First-principles data

crystal, symmetry, system, functional, remark, result
ZnO, -, "Cu_Zn-Na_Zn complex, ground-state configuration in each charge state", HSE06 hybrid DFT, not checked against measurements, lowest principal value of the elastic dipole (positive if it expands the crystal) (charge 0) 3.3 eV; middle principal value of the elastic dipole (positive if it expands the crystal) (charge 0) 3.4 eV; highest principal value of the elastic dipole (positive if it expands the crystal) (charge 0) 5.6 eV
rutile GeO2, -, "Au_Ge center, ground-state configuration in each charge state", HSE06 hybrid DFT, not checked against measurements, "lowest principal value of the elastic dipole (positive if it expands the crystal) (charge +1, Fermi level at the valence band top) 5.7 eV; middle principal value of the elastic dipole (positive if it expands the crystal) (charge +1, Fermi level at the valence band top) 9.1 eV; highest principal value of the elastic dipole (positive if it expands the crystal) (charge +1, Fermi level at the valence band top) 14.2 eV"
rutile SnO2, P42/mnm, "Re on Sn's site, in its lowest form at each charge", HSE06 hybrid DFT, the supercell may bias an open shell's anisotropy; not checked against measurements, "lowest principal value of the elastic dipole (positive if it expands the crystal) (charge +1, Fermi level at the valence band top) -7.9 eV; middle principal value of the elastic dipole (positive if it expands the crystal) (charge +1, Fermi level at the valence band top) -5.5 eV; highest principal value of the elastic dipole (positive if it expands the crystal) (charge +1, Fermi level at the valence band top) -2.4 eV"
monoclinic HfO2, -, "Nb_Hf-Sc_Hf complex, ground-state configuration in each charge state", HSE06 hybrid DFT, not checked against measurements, lowest principal value of the elastic dipole (positive if it expands the crystal) (charge 0) -7.0 eV; middle principal value of the elastic dipole (positive if it expands the crystal) (charge 0) -4.6 eV; highest principal value of the elastic dipole (positive if it expands the crystal) (charge 0) -3.7 eV
InP, -, "Hf_In-Vac_In complex, in the most stable geometry along its diffusion pathway", HSE06 hybrid DFT, the same calculation in r2SCAN missed its lab check, "lowest principal value of the elastic dipole (positive if it expands the crystal) (charge -2, Fermi level at the valence band top) -8.3 eV; middle principal value of the elastic dipole (positive if it expands the crystal) (charge -2, Fermi level at the valence band top) -7.4 eV; highest principal value of the elastic dipole (positive if it expands the crystal) (charge -2, Fermi level at the valence band top) -7.1 eV"
HfZrO4, "Pc, no. 7", "Sr_Hf-Ti_Hf complex, alloy with ordered site occupancies, energetically preferred defect structure taken separately for each charge", HSE06 hybrid DFT, the pair may not be bound; the supercell may bias an open shell's anisotropy; not checked against measurements, "lowest principal value of the elastic dipole (positive if it expands the crystal) (charge -3, Fermi level at the valence band top) 13.6 eV; middle principal value of the elastic dipole (positive if it expands the crystal) (charge -3, Fermi level at the valence band top) 21.1 eV; highest principal value of the elastic dipole (positive if it expands the crystal) (charge -3, Fermi level at the valence band top) 29.8 eV"
GaAs, -, "Na_Ga center, ground-state configuration in each charge state", r2SCAN meta-GGA, -, "lowest principal value of the elastic dipole (positive if it expands the crystal) (charge -1, Fermi level at the valence band top) 3.8 eV; middle principal value of the elastic dipole (positive if it expands the crystal) (charge -1, Fermi level at the valence band top) 6.8 eV; highest principal value of the elastic dipole (positive if it expands the crystal) (charge -1, Fermi level at the valence band top) 6.8 eV"
MgO, -, "Na_Mg-Na_Mg complex, ground-state configuration in each charge state", HSEsol, the supercell may bias an open shell's anisotropy; not checked against measurements, "lowest principal value of the elastic dipole (positive if it expands the crystal) (charge -1, Fermi level at the valence band top) 8.8 eV; middle principal value of the elastic dipole (positive if it expands the crystal) (charge -1, Fermi level at the valence band top) 12.5 eV; highest principal value of the elastic dipole (positive if it expands the crystal) (charge -1, Fermi level at the valence band top) 13.8 eV"